ωB97M-V/SMD//B3LYP-D4 predicts that the first intermediate in the aqueous cleavage of the Ge-H bond of GeF3-H by HF2⁻ (3 further explicit waters, etchant at 1 mol/L, associative path; at this point: adduct) has a Wiberg bond index (WBI) for the Ge-H bond to the departing group of 0.88, an intrinsic atomic orbital (IAO) charge on the Ge center of 1.64 e and a leaving-hydrogen IAO charge of -0.10 e.